Simulation summary

RPBE on r2SCAN geometries gives one impact of a neutral 5 eV H atom on Cl-Si(100)(2×1) with one Si-Cl bond on each dimer atom (incident along the normal, aimed at a point 0.1 Å from the highest Si atom, on a line that passes 0.75 Å from Cl 1.9 Å above the top and 0.10 Å from Si at the top, slab at 0 K, at the moment of the greatest force on the projectile) (remark: not checked against measurements; one trajectory, not a mean) a potential energy (relative to the slab at rest and the projectile far away) of 4.09 eV.